Computed values

Compound & Case & Method & Remark & Result \\
\hline
reduced-density amorphous InGaZnO$_{4}$ (ρ = 5.53 g cm⁻³) & O atom (bonded to 1 In, 1 Ga and 2 Zn; 3.66 Å from the defect) at interstitial H (charge -1; as H on metal; nearest metals Zn at 1.8 Å, In at 1.9 Å, Zn at 2.5 Å, Ga at 2.8 Å and In at 3.1 Å) & r2SCAN meta-GGA & such values missed their lab check; a learned potential made the glass; usually not the lowest form at this charge & oxygen-17 quadrupolar coupling C_Q 3.62 MHz; EFG tensor asymmetry 0.69 \\
amorphous ternary oxide containing gallium and zinc in a mole ratio of 1 to 5 & O atom (bonded to 4 Zn at 1.91 to 2.02 Å) (the lower in coupling of 2 such), pristine structure from quench run 2 & r2SCAN with semicore states & such values missed their lab check; a learned potential made the glass & oxygen-17 quadrupolar coupling C_Q -1.88 MHz \\
amorphous In-Ga-Zn oxide (In:Ga:Zn = 1:3:6) & O atom (bonded to 1 In, 1 Ga and 2 Zn at 1.88 to 2.25 Å), defect-free, quenched sample 2 & r2SCAN meta-GGA & such values missed their lab check; a learned potential made the glass & oxygen-17 quadrupolar coupling C_Q -2.24 MHz; EFG tensor asymmetry 0.89 \\
amorphous In-Ga-Zn oxide (In:Ga:Zn = 2:1:1) & O atom (bonded to 3 Ga; 3.30 Å from the defect) at an O vacancy holding one H (charge -1; as H on metal; the missing O was bonded to 1 Ga and 2 Zn; nearest metals Zn at 1.6 Å, Ga at 1.6 Å, Zn at 2.2 Å, Zn at 2.6 Å and In at 3.3 Å) & LAK on r2SCAN geometries & such values missed their lab check; a learned potential made the glass; the structure isn't a minimum in HSE06; it may ionize in a larger cell; metals trap two of the electrons, and in HSE06 such forms are almost never as stable as charge +1 & oxygen-17 quadrupolar coupling C_Q 4.01 MHz \\
amorphous indium gallium zinc oxide with an atomic ratio of In:Ga:Zn = 1:2:1 & O atom (bonded to 2 In and 1 Zn; 3.26 Å from the defect) at an O vacancy (charge 0; the missing O was bonded to 3 Ga; nearest metals Ga at 1.6 Å, Ga at 1.6 Å, Ga at 2.4 Å, Ga at 3.2 Å and Zn at 3.4 Å) & r2SCAN meta-GGA & such values missed their lab check; a learned potential made the glass & oxygen-17 quadrupolar coupling C_Q 5.39 MHz; EFG tensor asymmetry 0.45 \\
amorphous In-Ga-Zn oxide (In:Ga:Zn = 2:1:2) & O atom (bonded to 2 Ga and 2 Zn; 3.65 Å from the defect) at interstitial H (charge +1; as a hydroxyl; nearest metals Ga at 2.3 Å, Zn at 2.5 Å, In at 2.5 Å, Ga at 2.6 Å and Zn at 2.9 Å) & r2SCAN meta-GGA & such values missed their lab check; a learned potential made the glass & oxygen-17 quadrupolar coupling C_Q 3.88 MHz; EFG tensor asymmetry 0.68 \\
amorphous ternary oxide containing indium and zinc in a mole ratio of 1 to 2 & O atom (bonded to 1 In and 2 Zn; 1.58 Å from the defect) at interstitial H (charge +1; as a hydroxyl; nearest metals Zn at 2.4 Å, Zn at 2.6 Å, Zn at 2.6 Å, In at 2.7 Å and In at 2.8 Å) & r2SCAN meta-GGA & such values missed their lab check; a learned potential made the glass & oxygen-17 quadrupolar coupling C_Q -4.06 MHz; EFG tensor asymmetry 0.74 \\
amorphous In-Ga-Zn oxide (In:Ga:Zn = 1:4:1) & O atom (bonded to 1 In and 2 Ga at 1.85 to 2.03 Å), defect-free, quenched sample 1 & LAK on r2SCAN geometries & such values missed their lab check; a learned potential made the glass & oxygen-17 quadrupolar coupling C_Q 4.95 MHz \\
amorphous In-Ga-Zn oxide (In:Ga:Zn = 1:1:4) & O atom (bonded to 1 In, 1 Ga and 1 Zn; 2.95 Å from the defect) at an O vacancy holding one H (charge -1; as H on metal; the missing O was bonded to 1 In and 2 Zn; nearest metals Zn at 1.9 Å, Zn at 1.9 Å, In at 2.5 Å, Zn at 3.0 Å and Ga at 3.1 Å) & LAK on r2SCAN geometries & such values missed their lab check; a learned potential made the glass; metals trap two of the electrons, and in HSE06 such forms are almost never as stable as charge +1; includes a lasting rearrangement of the glass & oxygen-17 quadrupolar coupling C_Q 4.95 MHz \\
amorphous In-Ga oxide (In:Ga = 1:1) & O atom (bonded to 2 In and 1 Ga at 1.83 to 2.12 Å) (the lower in coupling of 2 such), defect-free, quenched sample 4 & LAK on r2SCAN geometries & such values missed their lab check; a learned potential made the glass & oxygen-17 quadrupolar coupling C_Q 3.02 MHz \\
amorphous indium gallium zinc oxide with an atomic ratio of In:Ga:Zn = 1:3:2 & O atom (bonded to 2 Ga and 2 Zn; 3.84 Å from the defect) at an O vacancy holding one H (charge +1; as H on metal; the missing O was bonded to 2 In, 1 Ga and 1 Zn; nearest metals In at 2.1 Å, In at 2.2 Å, Ga at 2.2 Å, Zn at 2.6 Å and Zn at 3.6 Å) & LAK on r2SCAN geometries & such values missed their lab check; a learned potential made the glass & oxygen-17 quadrupolar coupling C_Q -2.73 MHz \\
amorphous In-Ga oxide (In:Ga = 1:2) & O atom (bonded to 2 In and 2 Ga; 2.32 Å from the defect) at an O vacancy (charge 0; the missing O was bonded to 2 In and 1 Ga; nearest metals Ga at 1.6 Å, In at 1.9 Å, In at 2.4 Å, Ga at 3.0 Å and Ga at 3.4 Å) & r2SCAN meta-GGA & such values missed their lab check; a learned potential made the glass & oxygen-17 quadrupolar coupling C_Q 3.36 MHz; EFG tensor asymmetry 0.27 \\
amorphous indium gallium zinc oxide with an atomic ratio of In:Ga:Zn = 5:1:6 & O atom (bonded to 1 In and 3 Zn at 1.88 to 2.26 Å), pristine structure from quench run 1 & LAK on r2SCAN geometries & such values missed their lab check; a learned potential made the glass & oxygen-17 quadrupolar coupling C_Q -2.20 MHz \\
amorphous indium gallium zinc oxide with an atomic ratio of In:Ga:Zn = 4:2:3 & O atom (bonded to 2 In and 2 Ga; 2.92 Å from the defect) at interstitial H (charge -1; as a hydroxyl; nearest metals Ga at 2.3 Å, Zn at 2.5 Å, Zn at 2.5 Å, Zn at 2.5 Å and Ga at 2.6 Å) & LAK on r2SCAN geometries & such values missed their lab check; a learned potential made the glass; it may ionize in a larger cell; metals trap two of the electrons, and in HSE06 such forms are almost never as stable as charge +1; the sign means little, as η is near 1 & oxygen-17 quadrupolar coupling C_Q -2.27 MHz \\
amorphous In-Ga-Zn oxide (In:Ga:Zn = 1:1:2) & O atom (bonded to 1 In, 1 Ga and 1 Zn at 1.81 to 2.05 Å), defect-free, quenched sample 6 & LAK on r2SCAN geometries & such values missed their lab check; a learned potential made the glass & oxygen-17 quadrupolar coupling C_Q 4.36 MHz \\
amorphous indium gallium zinc oxide with an atomic ratio of In:Ga:Zn = 3:1:2 & O atom (bonded to 3 In and 1 Zn at 1.96 to 2.47 Å), pristine structure from quench run 7 & LAK on r2SCAN geometries & such values missed their lab check; a learned potential made the glass & oxygen-17 quadrupolar coupling C_Q 3.23 MHz \\
amorphous Ga-Zn oxide (Ga:Zn = 2:1) & O atom (bonded to 3 Ga and 1 Zn; 3.63 Å from the defect) at interstitial H (charge +1; as a hydroxyl; nearest metals Zn at 2.2 Å, Zn at 2.4 Å, Zn at 2.5 Å, Ga at 2.7 Å and Zn at 2.9 Å) & LAK on r2SCAN geometries & such values missed their lab check; a learned potential made the glass & oxygen-17 quadrupolar coupling C_Q -3.21 MHz \\
amorphous Ga2O3 & O atom (bonded to 3 Ga; 2.99 Å from the defect) at an O vacancy (charge +2; the missing O was bonded to 3 Ga; nearest metals Ga at 2.1 Å, Ga at 2.1 Å, Ga at 2.3 Å, Ga at 2.7 Å and Ga at 3.1 Å) & HSE06 on r2SCAN geometries & such values missed their lab check; a learned potential made the glass & oxygen-17 quadrupolar coupling C_Q 4.66 MHz \\
amorphous indium gallium zinc oxide with an atomic ratio of In:Ga:Zn = 2:2:1 & O atom (bonded to 2 In and 1 Ga; 3.88 Å from the defect) at interstitial H (charge -1; as H on metal; nearest metals Zn at 1.8 Å, In at 1.8 Å, Ga at 2.5 Å, Ga at 3.1 Å and In at 3.2 Å) & HSE06 on r2SCAN geometries & such values missed their lab check; a learned potential made the glass; usually not the lowest form at this charge & oxygen-17 quadrupolar coupling C_Q 5.19 MHz \\
amorphous indium gallium zinc oxide with an atomic ratio of In:Ga:Zn = 10:1:1 & O atom (of a hydroxyl; neighbours Zn at 2.08 Å (which has 4 O), In at 2.18 Å (5 O), In at 2.35 Å (6 O); H at 0.985 Å; 0.99 Å from the defect) at interstitial H (charge +1; as a hydroxyl; nearest metals In at 2.5 Å, In at 2.7 Å, Zn at 2.7 Å, In at 2.9 Å and In at 3.1 Å) & HSE06 on r2SCAN geometries & such values missed their lab check; a learned potential made the glass & oxygen-17 quadrupolar coupling C_Q -5.22 MHz; EFG tensor asymmetry 0.56 \\